| formula | case | method | remark | electron affinity (EA) [eV] |
|---|---|---|---|---|
| AgSbBr₄ | 2D slab | GGA-PBEsol | - | 4.58 |
| GeBiInTe4 | sheet | MS2 | doubtful | 4.99 |
| AsSbSeTe₂ | 2D slab | r²SCAN | doubtful | 4.92 |
| molybdenum(IV) selenide | 2D slab, +1.5% biaxial strain in its plane | GGA-PBEsol | - | 4.00 |
| BiSb₃S₆ | 2D slab | GGA-PBE | doubtful | 3.86 |
| BiSbI₆ | 2D slab, +2% uniaxial strain along a shortest lattice vector | GGA-PBE | - | 4.07 |
| In₂PBr | 2D slab | GGA-PBEsol | - | 5.32 |
| HfPtSe4 | sheet | HSE03 | - | 4.86 |
| Zr₃Cl₄F₂ | 2D slab, +1.5% uniaxial strain in its plane, at right angles to a shortest lattice vector | HSE06@PBE | - | 2.46 |
| lithium bromide | 2D slab | HSE06 | - | 1.65 |
| WMoTe₄ | 2D slab, +0.8% biaxial strain in its plane | GGA-PBE | - | 3.82 |
| germanium(II) selenide | 2D slab | GGA-PBE | doubtful | 3.78 |
| LaTe₂I₂ | 2D slab, on the lattice of HfTe2I2 | HSE06@PBE | - | 4.75 |
| ZnSnBr₆ | 2D slab | GGA-PBEsol | - | 4.99 |
| Mo₂Se₂STe | 2D slab | HSE06 | doubtful | 3.39 |
| Sn₄S₅Se₃ | 2D slab, +1% uniaxial strain in its plane, at right angles to a shortest lattice vector | HSEsol | doubtful | 4.96 |
| BiSbSe₃ | 2D slab | HSE06@PBE | - | 4.71 |
| GeSSe | 2D slab, +4% biaxial strain in its plane | WC | doubtful | 6.41 |
| tungsten(IV) selenide | 2D slab | GGA-PBE | - | 3.55 |
| Sb₃GaSe₄Te₂ | 2D slab, +6% biaxial strain in its plane | GGA-PBE | doubtful | 4.63 |
| SnBiSbTe₄ | 2D slab | r²SCAN | doubtful | 4.29 |
| manganous iodide | 2D slab, on the lattice of CrI2 | HSE06 | - | 3.20 |
| BiSbSeTe₂ | 2D slab, +4.5% uniaxial strain in its plane, at right angles to a shortest lattice vector, other dimensions held | PBE0@PBE | - | 4.48 |
| germanium(II) telluride | 2D slab | GGA-PBE | - | 3.38 |